Computed values

| compound | space group | system | theory | calculated E$_{g}$ [eV] |
|---|---|---|---|---|
| Ir$_{2}$TeSeF$_{2}$ | P3m1 | P3m1 site ordering, fraction of unlike pairs = 50% | vdW-DF3-opt2 | 0.76 |